First-principles data

Hg₃PtO₂Br₂ in C2/c, no. 15 / HSE06 hybrid DFT / calculated E_g 1.58 eV
BeSiF6 in R-3 / r2SCAN0 / calculated E_g 12.87 eV
TlBa₂TaO₆ in I4/m, no. 87 / HSE06 hybrid DFT / calculated E_g 3.78 eV
CuMnO2 in P42/mmc / r2SCAN+U / calculated E_g 0.17 eV
GdHfTeI₅ in P1, no. 1 / r2SCAN meta-GGA / calculated E_g 1.93 eV
Sr₂SnI₆ in P3̄m1, no. 164 / HSE06 hybrid DFT / calculated E_g 2.42 eV
CsBiF₆ in R3̄, no. 148 / DFT (PBE) / calculated E_g 3.03 eV
Mg₂BN₂Cl in C2/m, no. 12 / HSE06 hybrid DFT / calculated E_g 3.73 eV
SrV₂O₆ in I4/mmm, no. 139 / HSE06 hybrid DFT / calculated E_g 2.02 eV
NaHoO₂ in R3̄m, no. 166 / HSE06 hybrid DFT (remark: 4f levels left out) / calculated E_g 5.97 eV
Al2CO in Pmc21 / r2SCAN meta-GGA / calculated E_g 2.99 eV
Cs3Al2H5 in Amm2 / HSE06 hybrid DFT / calculated E_g 1.26 eV